Formula & Case & Method & Remark & Result \\
\hline
NH$_{2}$/H-terminated Si(100)-(2×1) (one of each per dimer, all NH$_{2}$ on the same side of the dimer row) & band of the Si-N stretch of NH2 bonded to Si (mixed with the motion of the slab's own bonds; 4 modes per cell), 1.2 nm² cell & rev-vdW-DF2 & - & bond length averaged over the stretching bonds 1.758 angstrom \\
amorphous SiO$_{2}$ surface carrying 4.1 × 10¹⁴ OH/cm² & band of the Si-C stretch of CH2 bonded to C and Si (mixed with the skeletal bend at Si bonded to C, two Cl and O; one mode per cell) at the reacting site after the step O-H* + Si(nPr)Cl3 → O-Si(nPr)Cl2* + HCl, 1.5 nm² cell & r²SCAN+rVV10 & one small patch, and a learned potential made the glass; the product may have lower forms & bond length averaged over the stretching bonds 1.839 angstrom; interatomic force constant along the bond axis, from the Cartesian Hessian 15.9 eV/Å²; band composition (share of the assigned motion) 33 % \\